First-principles data

| compound | case | theory | remark | mean bond distance of the stretching bonds [angstrom] | Cartesian spring constant between the bonded atoms along the internuclear axis [eV/Å²] |
|---|---|---|---|---|---|
| amorphous SiO2 with 4.1 OH/nm² | band of the symmetric Si-C stretch of CH3 bonded to Si (one mode per cell) at the reacting site before the step O-H* + O-SiMe2(NMe2)* → (O)2SiMe2* + HNMe2 (earlier: SiMe2(NMe2)2 binds at O-H and loses NMe2 as HNMe2), simulation cell of 1.5 nm² | r2SCAN+rVV10 | one small patch, and a learned potential made the glass | 1.852 | 15.7 |